Crystal; Space group; System; Theory; Remark; Density of electronic states g(E) within roughly 0.2 eV on either side of the Fermi level [states/eV per atom]
iron boride (FeB4); Pnnm; (010) slab, d_slab = 10.5 Å; PBEsol; doubtful; 0.259